Computed values

## La4As2O3S6 (Iba2), (110) surface, ending in S over As and S, from the bulk band edges
r2SCAN results
E_vac − E_CBM: 3.51 eV

## LaTiSbO6 (P-31c), (10-10) surface, ending in half a plane of La2O4 over TiSb, from the bulk band edges
r2SCAN results
E_vac − E_CBM: 3.33 eV

## vacancy-ordered double perovskite cesium tin(IV) iodide(331) surface, 2 I (out of CsI3) termination above CsI (out of CsI3) and Sn, from the bulk band edges
r²SCAN+rVV10 results
E_vac − E_CBM: 5.87 eV

## tetragonal Rb3Mn2Cl7(101) surface (I4/mmm), a half-occupied layer of Cl termination above MnCl, Cl and Rb, from the bulk band edges
HSE06 results
E_vac − E_CBM: 1.70 eV

## Ba2MgGe2O7 (P-421m), (101) surface, ending in O (out of GeO) over Ba, 2 O, Ge (out of GeO) and MgO, from the bulk band edges
r2SCAN results
E_vac − E_CBM: 1.68 eV

## monoclinic Ca2ZnAsN(10-1) surface (P21/m), As termination above CaZn, from the bulk band edges
r2SCAN results
E_vac − E_CBM: 2.50 eV

## orthorhombic YAlGeO5(010) surface (Pbam), 2 O termination above Y, from the bulk band edges
r2SCAN results
E_vac − E_CBM: 3.47 eV

## β-copper pyrophosphate(11-1) surface, O termination above O, from the bulk band edges
HSE06 results
E_vac − E_CBM: 5.35 eV

## HfTiO4 (P-1), (010) surface, ending in O over O and Ti, from the bulk band edges
r2SCAN results
E_vac − E_CBM: 4.28 eV

## Ga3AlP4 (I-42m), (110) surface, ending in Ga2P2 over GaAlP2, from the bulk band edges
r2SCAN results
E_vac − E_CBM: 3.78 eV

## triclinic KNaCuSi4O10(010) surface (P-1), O termination above O, from the bulk band edges
HSE06 results
E_vac − E_CBM: 1.82 eV

## monoclinic NaH2AsO4·H2O(100) surface (P21/m), a half-occupied layer of Na termination above 2 O, from the bulk band edges
HSE06 results
E_vac − E_CBM: 1.48 eV

## SrCu2GeS4 (P3221), (01-12) surface, ending in S over CuS, from the bulk band edges
r2SCAN results
E_vac − E_CBM: 3.66 eV

## alpha-LaS2 (P21/c), (10-1) surface, ending in La over S, from the bulk band edges
HSE06 results
E_vac − E_CBM: 3.63 eV

## rhombohedral Mg3Ga2S6(11-20) surface (R3), Ga2S3 termination above S, from the bulk band edges
r2SCAN results
E_vac − E_CBM: 4.02 eV

## BaRh2Ge4S6 (Pbca), (001) surface, ending in GeS over Ge, from the bulk band edges
HSE06 results
E_vac − E_CBM: 3.54 eV

## Gd2CuO4 (Cmce), (111) surface, ending in O over 2 Cu, from the bulk band edges
r2SCAN results
E_vac − E_CBM: 5.13 eV

## tetragonal silver indium selenide(102) surface, AgInSe2 termination above AgInSe2, from the bulk band edges
HSE06 results
E_vac − E_CBM: 5.04 eV

## orthorhombic Bi3GaS6(130) surface (Cmc21), S termination above BiS, from the bulk band edges
r²SCAN+rVV10 results
E_vac − E_CBM: 4.18 eV

## Gd2Si2O7 (P-1), (010) surface, ending in O (out of 3 O) over O, 2 O (out of 3 O) and Si, from the bulk band edges
HSE06 results
E_vac − E_CBM: 1.89 eV

## α-strontium metasilicate(110) surface (C2/c), a half-occupied layer of Sr termination above O, from the bulk band edges
HSE06 results
E_vac − E_CBM: 0.47 eV

## monoclinic ordered Mg0.75Zn0.25O(11-1) surface (Cm), Mg2O2 termination above MgZnO2, from the bulk band edges
r2SCAN results
E_vac − E_CBM: 2.29 eV

## monoclinic Ca4Nb2O9(10-1) surface (P21/c), O termination above CaO2, from the bulk band edges
r2SCAN results
E_vac − E_CBM: 3.15 eV

## monoclinic SrSnSiO5(100) surface (C2/c), O termination above O and SrSnSiO, from the bulk band edges
HSE06 results
E_vac − E_CBM: 2.62 eV

## orthorhombic SrCuScTe2S(011) surface (Cmcm), Cu termination above Te, from the bulk band edges
HSE06 results
E_vac − E_CBM: 4.26 eV

## C14H20CoCuN4O12 (P-1), (-111) surface, ending in H over H and O, from the bulk band edges
r²SCAN+rVV10 results
E_vac − E_CBM: 3.47 eV

## NbBO4 (I41/amd), (112) surface, ending in O over O and NbB, from the bulk band edges
r2SCAN results
E_vac − E_CBM: 4.92 eV

## BaVO2(SeO3)F (Pbca), (010) surface, ending in F over Ba, from the bulk band edges
HSE06 results
E_vac − E_CBM: 2.43 eV

## monoclinic Y2MgHfO6(10-1) surface (P21/c), 2 O termination above O, from the bulk band edges
HSE06 results
E_vac − E_CBM: 0.57 eV

## monoclinic barium dititanate(100) surface (C2), O termination above Ba, from the bulk band edges
r2SCAN results
E_vac − E_CBM: 3.64 eV

## tetragonal Ba2FeO3F(100) surface (P4/nmm), Ba2FeO3F termination above Ba2FeO3F, from the bulk band edges
r²SCAN+U results
E_vac − E_CBM: 1.12 eV

## tetragonal Ba3Cu3Sc4O12(100) surface (I4/mcm), 2 O termination above Ba, from the bulk band edges
HSE06 results
E_vac − E_CBM: 2.60 eV